According to r2SCAN meta-GGA, O$_{4}$SrTlV [P2$_{1}$2$_{1}$2$_{1}$] (at 300 K) has a frequency ω at which the normalized cumulative κ$_{L}$ of 100 nm grains reaches 50% of 37 cm⁻¹ and a frequency ω at which the normalized cumulative κ$_{L}$ of 100 nm grains reaches 90% of 335 cm⁻¹.